YZnSi (P-6m2); r2SCAN meta-GGA; density: 5.15 g/cm³; energy above competing phases: -44 meV/atom; cohesive energy: 4.14 eV/atom; states at Fermi level: 0.39 per eV per atom
rhombohedral TiNbS3 (R-3, no. 148); r2SCAN meta-GGA; density: 4.28 g/cm³; energy above competing phases: 138 meV/atom; cohesive energy: 5.38 eV/atom; states at Fermi level: 0.56 per eV per atom
cinnabar (mercury sulfide); r2SCAN+rVV10; density: 8.11 g/cm³; energy above competing phases: -158 meV/atom; cohesive energy: 2.15 eV/atom; vs experiment: density 8.09 g/cm³ (red, 298 K); HgS (phase not stated): cohesive energy 398.3 kJ/mol (enthalpy of atomisation at 298.15 K)
Sr2Dy2CuAuTe3Se3 (P21/m); r2SCAN+rVV10; density: 7.04 g/cm³; energy above competing phases: 37 meV/atom
Ag4Bi2O5 (Pmm2); r2SCAN meta-GGA; density: 9.24 g/cm³; energy above competing phases: 126 meV/atom; cohesive energy: 3.30 eV/atom
orthorhombic K3GaI6 (Cmc21, no. 36); r2SCAN meta-GGA; density: 3.31 g/cm³; energy above competing phases: 66 meV/atom; cohesive energy: 2.52 eV/atom
monoclinic LiAgAl2Te4 (Pc, no. 7); r2SCAN meta-GGA; density: 4.63 g/cm³; energy above competing phases: 3 meV/atom; cohesive energy: 3.23 eV/atom
tetragonal ordered MgSe0.5S0.5 (P-4m2, no. 115); r2SCAN+rVV10; density: 2.74 g/cm³; energy above competing phases: 48 meV/atom; cohesive energy: 3.89 eV/atom
MgMnO3 (Cmcm); r2SCAN+U; density: 4.69 g/cm³; energy above competing phases: 100 meV/atom
tetragonal Cu2WO4 (I41/a, no. 88); r2SCAN+U; density: 4.63 g/cm³; energy above competing phases: 174 meV/atom
hexagonal Pt2Au2Be (P63/mmc, no. 194); r2SCAN meta-GGA; density: 17.72 g/cm³; cohesive energy: 4.70 eV/atom; states at Fermi level: 0.343 per eV per atom
Li2Y6N7 (R-3m); GGA-PBEsol; density: 5.36 g/cm³; energy above competing phases: 50 meV/atom; states at Fermi level: 0.52 per eV per atom
tetragonal YPd2Au (P4/mmm, no. 123); r2SCAN+rVV10; density: 11.80 g/cm³; energy above competing phases: 9 meV/atom; cohesive energy: 5.13 eV/atom; states at Fermi level: 0.17 per eV per atom
orthorhombic tungsten diphosphide (Cmce, no. 64); rev-vdW-DF2; density: 8.80 g/cm³; states at Fermi level: 0.858 per eV per atom; vs experiment: WP2 (phase not stated): density 9.308 g/cm³ (X-ray)
tetragonal BaHfN2 (P4/nmm, no. 129); r2SCAN meta-GGA; density: 7.97 g/cm³; energy above competing phases: -115 meV/atom; cohesive energy: 6.07 eV/atom
rhombohedral AgTe3 (R-3m, no. 166); r2SCAN meta-GGA; density: 7.22 g/cm³; energy above competing phases: 96 meV/atom; cohesive energy: 2.36 eV/atom; states at Fermi level: 0.61 per eV per atom
orthorhombic Fe2CoNi (Pmmm, no. 47); r2SCAN meta-GGA; density: 8.31 g/cm³; energy above competing phases: 73 meV/atom; cohesive energy: 4.77 eV/atom; states at Fermi level: 0.84 per eV per atom
orthorhombic Ca3Zr2O7 (Cmcm, no. 63); r2SCAN+rVV10; density: 4.24 g/cm³; energy above competing phases: 66 meV/atom; cohesive energy: 6.74 eV/atom
YSc2N (P63/mmc); r2SCAN meta-GGA; density: 4.03 g/cm³; energy above competing phases: 115 meV/atom; cohesive energy: 5.23 eV/atom; states at Fermi level: 0.45 per eV per atom
Pd5CuZnH3 (I4mm); r2SCAN+rVV10; density: 10.48 g/cm³; energy above competing phases: 31 meV/atom; cohesive energy: 3.71 eV/atom; states at Fermi level: 0.20 per eV per atom
Mg3Al2Si3O12 (Ia-3d); r2SCAN meta-GGA; density: 3.57 g/cm³; energy above competing phases: 17 meV/atom; cohesive energy: 6.13 eV/atom; vs experiment: density 3.582 g/cm³ (pyrope, single crystal, at 1 atm)
orthorhombic Lu3GaSe2 (Immm, no. 71); r2SCAN+rVV10; density: 9.18 g/cm³; energy above competing phases: -20 meV/atom; cohesive energy: 5.20 eV/atom; states at Fermi level: 0.17 per eV per atom
rhombohedral Ga7N6 (R3m, no. 160); r2SCAN meta-GGA; density: 6.13 g/cm³; energy above competing phases: 28 meV/atom; cohesive energy: 4.31 eV/atom; states at Fermi level: 0.03 per eV per atom
hexagonal Y3Be3Al2Si (P-62m, no. 189); r2SCAN meta-GGA; density: 3.70 g/cm³; cohesive energy: 4.36 eV/atom; states at Fermi level: 0.598 per eV per atom
monoclinic CsCuPTeSe2 (P21/c, no. 14); r2SCAN meta-GGA; density: 4.49 g/cm³; energy above competing phases: 28 meV/atom; cohesive energy: 3.10 eV/atom
trigonal TaMoCN (P3m1, no. 156); r2SCAN meta-GGA; density: 11.88 g/cm³; energy above competing phases: 46 meV/atom; cohesive energy: 7.21 eV/atom; states at Fermi level: 0.20 per eV per atom
Cs4Li3Fe2Cr3O16 (P3); r2SCAN+U; density: 3.54 g/cm³; energy above competing phases: 70 meV/atom
triclinic Rb2Ba4Sn7Sb2O24 (P-1, no. 2); r2SCAN meta-GGA; density: 5.62 g/cm³; cohesive energy: 4.80 eV/atom
Pb7Mn4O15 (Pc); r2SCAN+U; density: 8.57 g/cm³; energy above competing phases: 87 meV/atom
orthorhombic YCuO3 (Pnma, no. 62); r2SCAN+U; density: 5.89 g/cm³; energy above competing phases: 63 meV/atom
GeSiC2 (P3m1); r2SCAN meta-GGA; density: 4.66 g/cm³; energy above competing phases: 205 meV/atom; cohesive energy: 5.89 eV/atom
monoclinic TlPbTiTaS6 (P21/m, no. 11); r2SCAN meta-GGA; density: 6.05 g/cm³; energy above competing phases: 11 meV/atom; cohesive energy: 4.58 eV/atom